rhombohedral gallium aluminum oxide (GaAlO3) in R-3, #148, +1.5% biaxial strain in the (0001) plane, other dimensions held
functional: DFT (PBE)
mean distance to the nearest neighbour: 1.921 Å
shortest distance from O to its first shell of neighbours: 1.913 Å
longest distance from O to its first shell of neighbours: 2.154 Å

monoclinic calcium cadmium bromide (CaCdBr4) in P2/m, #10, -3% uniaxial strain along [001]
functional: PBE+D3(BJ)
static permittivity: 7.0

rhombohedral indium gallium aluminum phosphide (In3Ga2Al2P7) in R3m, #160
functional: PET-OMat-S (machine-learned potential)
bulk modulus: 69 GPa

hexagonal Lu-Fe-Sn compound LuFe6Sn6 in P6/mmm, #191
functional: DFT (PBE)
largest spin moment on one atom: 2.300 μB

trigonal WReS3Se in P3m1, #156
functional: PBE+D3(BJ)
energy of formation: -0.61 eV/atom

trigonal Sr3Al3Si2TaO14 in P321, #150
functional: SevenNet-l3i5+D3(BJ) (machine-learned potential)
shear modulus (Hill average): 51.71 GPa
Young's modulus (Hill average): 133.0 GPa
elastic constant C11: 155.0 GPa
elastic constant C12: 63.90 GPa
elastic constant C13: 76.16 GPa
elastic constant C33: 199.4 GPa

tetragonal silver(II) oxide (AgO) in P42/mmc, #131, +1.5% biaxial strain in the (001) plane
functional: DFT (LDA)
density of states within about 0.2 eV of the Fermi level: 0.427 states/eV per atom
mean Fermi velocity: 3.722 10⁵ m/s
energy relative to the unstrained cell: 1.911 meV/atom
mean in-plane stress, positive in tension: 1.680 GPa

orthorhombic scandium tantalum indium arsenide (ScTaIn2As2) in F222, #22, +1.5% biaxial strain in the (001) plane
functional: DFT (PBEsol)
density of states within about 0.2 eV of the Fermi level: 0.484 states/eV per atom
energy relative to the unstrained cell: 5.035 meV/atom
mean in-plane stress, positive in tension: 2.881 GPa